gaseous SnH3F, name: fluorotrihydridotin; r²SCAN-D4//ωB97X-D3(BJ) (remark: not checked against measurements); VIE: 11.49 eV; ionization energy (adiabatic, cation rearranged): 9.13 eV; adiabatic electron affinity EA_ad: 0.34 eV; first VDE of the corresponding monoanion: 1.89 eV
a-Si2N2O (NH2: 1.7 nm⁻², OH: 3.4 nm⁻², NH: 3.4 nm⁻²), reaction O-H* + MoCl5 → O-MoCl4* + HCl, lateral cell area: 1.18 nm²; optB88-vdW//r²SCAN+rVV10 (remark: r2SCAN+rVV10 missed its lab check on barriers; includes a surface proton's move; its edge-sharing tetrahedra may be unusually reactive; one patch of a glass that a learned potential made; the products lie above the transition state; the saddle may be that of another motion; the slab has a lower form); E_a from the adsorbed state: 0.51 eV
gas-phase dissociative electron attachment e⁻ + FeCp(NH2) → FeCp⁻ + NH2; B2GP-PLYP-D3(BJ)//ωB97X-D3(BJ) (remark: not checked against measurements); thermochemical threshold at 0 K: 2.94 eV
a free-standing (112) film of 10 cation layers cut from anatase (I41/amd) TiO2, bare; one-shot HSE06 on r²SCAN+rVV10 orbitals and geometries (remark: not checked against measurements; one-shot gaps come out too wide in this compound; the k-mesh can miss a band edge); electron affinity from the bulk CBM, averaged over both surfaces: 4.81 eV
La + Os system (two neutral atoms in free space), lowest electronic state found, relative to the separated-atom limit; scalar-relativistic Hartree-Fock (remark: not checked against measurements); interaction energy ΔE_int at 0.9 Å: 527.0 eV; interaction energy ΔE_int at 1 Å: 328.0 eV
bare Co(0001), ordered monolayer of the thiol C11H24S (R-SH → RS* + ½ H2, R = undecyl), 5.44 molecules per nm², 2 per cell; r²SCAN+rVV10 on rev-vdW-DF2 geometries (remark: not checked against measurements; uncertain by about 0.2 μB); m_spin(coated FM slab) − m_spin(uncoated FM slab): 0.0 μB per molecule
H–Si(100)(2×1) with one Si–H bond per dimer atom, band of the Hf-N stretch of N bonded to two C and Hf (mixed with the rock of CH3 bonded to C; skeletal bend at N bonded to two C and Hf; 3 modes per cell) at the reacting site after the step Si-H* + Hf(NEtMe)4 → Si-Hf(NEtMe)3* + HNEtMe, lateral cell size 1.2 nm²; r²SCAN+rVV10 (remark: not checked against measurements; this method's intensities are noisy on Si and Ge, and weak ones by twofold or more; the product may have lower forms); IR band intensity per simulation cell (electric field along the surface normal): 2.7 km/mol
amorphous indium gallium zinc oxide with an atomic ratio of In:Ga:Zn = 1:1:2, O vacancy (charge +1; the missing O was bonded to 1 In and 2 Ga; nearest metals Ga at 1.8 Å, In at 2.3 Å, Ga at 3.0 Å, Zn at 3.1 Å and Ga at 3.4 Å); LAK on r²SCAN geometries (remark: not checked against measurements; a learned potential made the glass; it may ionize in a larger cell; this form is never the stable one in HSE06); rms width of the whole ESR spectrum from In, Ga and H hyperfine coupling: 115.9 mT; standard deviation of the complete electron paramagnetic resonance line shape from hyperfine coupling to all indium, gallium and hydrogen nuclei but the single largest contributor: 57.7 mT; effective fraction of the ~160-atom cell over which the spin is delocalised (participation ratio): 0.065
amorphous InGaO_x (In/Ga = 3/1), O atom (bonded to 3 In; 2.41 Å from the defect) at interstitial H (charge -1; as a hydroxyl; nearest metals In at 2.7 Å, In at 2.7 Å, In at 2.7 Å, In at 2.8 Å and In at 2.9 Å); r²SCAN (remark: such values missed their lab check; a learned potential made the glass; it may ionize in a larger cell; metals trap two of the electrons, and in HSE06 such forms are almost never as stable as charge +1); NQCC C_Q for ¹⁷O: 4.80 MHz; quadrupolar asymmetry: 0.21
α-quartz SiO2 in P3221, Sc on Si's site; HSE (remark: not checked against measurements); emission FWHM at room temperature for electron capture in charge state 0: 0.85 eV
PF3(ads) → PF2(ads) + F(ads) on Al-terminated RuAl(100); RPBE//rev-vdW-DF2 (remark: the saddle has no imaginary mode on a rigid slab); transition-state level on the energy profile, with the gas-phase reactant as zero: -1.27 eV
a free-standing (101) film of 8 cation layers cut from tetragonal (P42/nmc) ZrO2, indexed on a 3.6 × 3.6 × 5.2 Å cell, bare; r²SCAN+rVV10 (remark: not checked against measurements); average surface M–O_3c bond length: 2.24 Å; average q_Bader of surface O bound to 3 cations: -1.34 e; average surface M–O_4c bond length: 2.21 Å; average q_Bader of surface O bound to 4 cations: -1.34 e
Y/Nb co-doped tetragonal Hf0.5Zr0.5O2 (P42/nmc) with 12.5% Y and 12.5% Nb on the cation sites, stress-free, Hf12Zr12Y4Nb4O64 SQS supercell, one configuration; GGA-PBEsol (remark: the same calculation in r2SCAN+rVV10 missed its lab check); energy difference from the polar Pca2_1 phase, E − E(Pca2_1): -4.5 meV per formula unit
amorphous InGaZnO4 of low density (5.24 g/cm³), O atom (bonded to 2 Ga and 1 Zn at 1.84 to 1.98 Å), defect-free, quenched sample 3; HSE06 on r²SCAN geometries (remark: such values missed their lab check; a learned potential made the glass); NQCC C_Q for ¹⁷O: 5.34 MHz
4H-SiC(0001), with one OH on each top Si atom, surface O atom (bonded to Si, and to Hf of the adsorbate; level with the adsorbate-free surface's top heavy atom) beside the adsorbed product of the step O-H* + HfCl4 → O-HfCl3* + HCl, coverage 1.02 per nm²; PBEsol ΔSCF on r²SCAN+rVV10 geometries (remark: its lab check passed, but had no case like this; an idealized termination; the product may have lower forms); O 1s XPS peak position on a binding-energy scale zeroed at the adsorbate-free surface's vacuum level and calibrated with one measured line: 535.35 eV
In2O3 in the amorphous state, O atom (neighbours In at 2.11 Å (which has 5 O), In at 2.15 Å (5 O), In at 2.27 Å (6 O), In at 2.36 Å (6 O)), no defects, quench #1, broadening = 1 eV, energy calibrated to expt. ZnO peak; LAK with a full core hole on r²SCAN geometries (remark: such values missed their lab check; a learned potential made the glass); O K-edge absorption threshold (taken at a cross-section of 0.25 Mb): 531.44 eV; O K-edge XAS centroid (528–548 eV): 538.01 eV; oxygen K-edge absorption peak energy (1st of 4 peaks): 533.0 eV; O K-edge NEXAFS peak energy (2nd peak out of 4): 536.4 eV; photon energy at the 3rd of 4 O K-edge absorption maxima: 537.7 eV; O K-edge NEXAFS peak position (4th of 4): 543.0 eV
amorphous indium gallium zinc oxide with an atomic ratio of In:Ga:Zn = 2:1:1, O atom (bonded to 2 In and 1 Zn at 1.98 to 2.20 Å), non-defective cell, melt-quench realization 1; LAK on r²SCAN geometries (remark: such values missed their lab check; a learned potential made the glass); NQCC C_Q for ¹⁷O: 1.71 MHz
gaseous GeCl(OH)3⁺, doublet, cation of: chlorotrihydroxygermane; ωB97X-D3(BJ); ZPVE: 1.162 eV; lowest harmonic wavenumber ν̃_min: 124 cm⁻¹; maximum harmonic vibrational wavenumber: 3833 cm⁻¹
gas-phase ion-pair formation e⁻ + PtMe → Pt⁻ + CH3⁺ + e⁻; r²SCAN-D4//ωB97X-D3(BJ) (remark: not checked against measurements); thermochemical threshold at 0 K: 11.04 eV
α-Al2O3 in R-3c, N on O's site next to N on O's site, in its lowest form at each charge; HSE (remark: not checked against measurements); relaxation volume in charge state 0: 3.9 Å3; dE_f/dε for biaxial strain in the (001) plane, tension positive, q = 0: -171 meV/%; minimum ∂E_form/∂ε over orientations, uniaxial tension along [100] with lateral relaxation, charge state 0: -88 meV/%; strain sensitivity of the defect formation energy under [100] uniaxial tensile stress, signed maximum over orientations (q = 0): -22 meV/%
gaseous aminotrimethylsilane (SiMe3(NH2)), N atom (bonded to 2 H and Si), single molecule in vacuum; PBEsol ΔSCF on r²SCAN+rVV10 geometries; N 1s core ionization energy (vacuum-level reference, calibrated using one measured peak): 404.11 eV; N 1s CLS relative to N coordinated to 3 H in an isolated NH3 molecule: -1.41 eV
gas-phase ion-pair formation e⁻ + Ru(allyl)(CO)2 → Ru(allyl)(CO)⁻ + CO⁺ + e⁻; PBE0-D3(BJ)//ωB97X-D3(BJ) (remark: not checked against measurements; a ground state's spin is unsure); thermochemical threshold at 0 K: 15.22 eV
amorphous indium gallium zinc oxide with an atomic ratio of In:Ga:Zn = 4:2:3, Zn atom (neighbours O at 1.91, 1.99, 2.00 and 2.03 Å; nearest metal Zn at 2.76 Å; 2.0 Å from the defect) at an O vacancy (charge +2; the missing O was bonded to 2 In, 1 Ga and 1 Zn; nearest metals Zn at 2.0 Å, In at 2.3 Å, In at 2.4 Å, Ga at 2.5 Å and Ga at 2.7 Å); HSE06 ΔSCF on r²SCAN geometries (remark: not checked against measurements; a learned potential made the glass; without the cell's charged background, about 0.2 eV higher per unit of positive charge); Zn 2p XPS binding energy shift vs. the mean over Zn atoms in the defect-free film: 0.46 eV
zirconium-doped wurtzite Al0.75Sc0.25N (6.25% of the cation sites) with 2.08% compensating cation vacancies, single-domain (0001) epitaxial film, 0% biaxial strain, alloy modeled by one Al32Sc12Zr3N48 SQS; GGA-PBEsol (remark: not checked against measurements); e33 piezoelectric coefficient: 2.91 C/m²; e31 piezoelectric coefficient: -0.71 C/m²; e15 piezoelectric coefficient: -0.22 C/m²; clamped-film piezoelectric coefficient e31,f: -2.60 C/m²
TiCl2* + H* → TiCl* + HCl* on the Si-terminated C49-TiSi2(021) surface (lattice parameters a < c < b); optB88-vdW//rev-vdW-DF2 (remark: this method puts whole depositions too far uphill); reaction energy E_rxn, non-interacting separate adsorbates: 1.33 eV
amorphous indium gallium zinc oxide with an atomic ratio of In:Ga:Zn = 2:1:2, In atom (with a share of the trapped electrons; neighbours O at 2.16, 2.18, 2.35, 2.46 and 2.47 Å; nearest metal In at 2.81 Å; 4.37 Å from the defect) at interstitial H (charge -1; as a hydroxyl; nearest metals Ga at 2.3 Å, In at 2.4 Å, Zn at 2.7 Å, In at 2.7 Å and Zn at 2.8 Å); r²SCAN (remark: such values missed their lab check, which had only other elements; a learned potential made the glass; it may ionize in a larger cell; metals trap two of the electrons, and in HSE06 such forms are almost never as stable as charge +1); indium-115 quadrupolar coupling C_Q: -334 MHz; quadrupolar asymmetry: 0.49
TaN in P-6m2, Ta migration by the vacancy mechanism, self-diffusion, rich limits set by the pure elements or spontaneous vacancies, ignoring other compounds; PBEsol on r²SCAN geometries (remark: the same calculation in r2SCAN missed its lab check; diffusion in real samples may be far faster); E_a for diffusion, equilibrium c_v, Ta-rich: 7.54 eV; E_a for diffusion, equilibrium c_v, N-rich: 4.87 eV
Cu_6 on clean GaAs(110), unreacted with the surface; HSE06+D3(BJ)//r²SCAN+rVV10 (remark: the same calculation in r2SCAN+rVV10 missed its lab check; an atom lies within the surface; a larger cell may hold a lower, longer shape; rests on an intact structure that is metastable against reacting with the surface; the flat form isn't level); energy of the heaped or upright form less the flat-lying form: -0.74 eV
tetragonal (P42/nmc) ZrO2 with La on 12.5% of the cation sites and compensating vacancies on 3.12% of the O sites, with the dopants filling adjacent cation planes in turn, normal to the polar phase's b axis, stress-free, Zr28La4O62 cell; r²SCAN+rVV10 (remark: the tetragonal cell is distorted, and is tetragonal only on average); crystallographic density: 6.116 g/cm^3; ω_eff of the polar phonons: 273 cm⁻¹
gas-phase dissociation HMe-amd → CH3NHC(CH3)NCH2 + H, parent molecule: N,N'-dimethylacetamidine; CCSD(T)//ωB97X-D3(BJ) (remark: not checked against measurements); D_0: 3.72 eV
TiN(111) with θ(O) = 1 at the next N sites and θ(H) = 1/3 on top of the O, pentakis(dimethylamido)tantalum adsorbed, lateral cell area: 0.93 nm²; RPBE//r²SCAN+rVV10 (remark: not checked against measurements); non-dissociative adsorption energy (negative if bound): 0.76 eV
Si + Pt system (two neutral atoms in free space), lowest state identified, spin-unrestricted SCF; scalar-relativistic r²SCAN; expectation value of the total spin-squared operator S² at r = 1.2 Å: 0.00; expectation value of the total spin-squared operator S² at r = 1.3 Å: 0.00; expectation value of the total spin-squared operator S² at r = 1.4 Å: 0.00; expectation value of the total spin-squared operator S² at r = 1.5 Å: 0.00; expectation value of the total spin-squared operator S² at r = 1.6 Å: 0.00; expectation value of the total spin-squared operator S² at r = 1.8 Å: 0.00